Compound; Space group; System; Method; Remark; ΔE_sub [eV]
beta-Si3N4; No. 176; substitutional iridium on the silicon site (Ir_Si), 1 in every 18 substituted; HSE06; -; 7.66
K2BC3N3; No. 43; substitutional oxygen on the nitrogen site (O_N) (5-fold site), 1 in every 12 substituted; MACE-MPA-0 (machine-learned potential); doubtful: it relaxed to a cell whose proportions differ from the given one's by over 8%; -1.05
Ag2ZnSnS4; I-42m; Pb substituting for Ag, 1 in 8; revTPSS; doubtful: it includes the strain energy of another functional's geometry; 0.41
ordered ScP0.5As0.5; No. 166; substitutional antimony on the phosphorus site (Sb_P), 1 in every 13 substituted; PET-MAD-S 1.6 (machine-learned potential); -; 1.57
CaF2; No. 225; substitutional cadmium on the calcium site (Cd_Ca), 1 in every 16 substituted; PET-OMat-S+D3(BJ) (machine-learned potential); -; 5.42
Hf2Al2Si2C5; No. 160; substitutional lead on the aluminum site (Pb_Al) (3-fold site), 1 in every 8 substituted; r²SCAN; -; 5.67
Rb2AcLaSe4; No. 10; substitutional barium on the lanthanum site (Ba_La), 1 in every 4 substituted; PET-OMat-S (machine-learned potential); -; 1.39
K2NaFeO3; No. 67; substitutional arsenic on the oxygen site (As_O) (next to 1 Fe), 1 in every 12 substituted; GGA-PBEsol; -; 4.04
Mn2GeBr6; No. 12; substitutional chromium on the manganese site (Cr_Mn), 1 in every 8 substituted; MACE-MPA-0 (machine-learned potential); doubtful: it includes the strain energy of another functional's geometry; 0.70
Ca4LaY3Te8; No. 166; substitutional sulfur on the tellurium site (S_Te) (next to 3 Ca, 1 La and 2 Y), 1 in every 16 substituted; PET-OMat-S (machine-learned potential); -; -0.82
Mg3CdZn2Te6; No. 1; substitutional sulfur on the tellurium site (S_Te) (site 5 of 6), 1 in every 24 substituted; r²SCAN; -; -0.87
Ca2CoC; No. 122; substitutional barium on the calcium site (Ba_Ca), 1 in every 12 substituted; GGA-PBEsol; -; 0.50